B3LYP gives In3GaAlN5 in R3m (-3% (10-10) biaxial strain) a calculated band gap of 1.67 eV.
hybrid DFT (HSE06) predicts that ZnAlGaSe2STe in P1 has a calculated smallest direct gap of 2.674 eV, a hole mass (harmonic mean over directions) of 0.392 m_e, a shear modulus (Hill average) of 25.06 GPa, a Young's modulus (Hill average) of 62.41 GPa, a Poisson's ratio (Hill average) of 0.245 and a longitudinal speed of sound in a polycrystal of 4.063 km/s.